| Formula | Symmetry | Method | Result |
|---|---|---|---|
| ordered TiS1.5Se0.5 | Pm | r²SCAN+rVV10 | density of states within about 0.2 eV of the Fermi level 0.116 states/eV per atom |
| In2GeTe | I-42d | vdW-DF-cx | lowest optical phonon at the zone centre (negative if imaginary) 35.52 cm⁻¹ |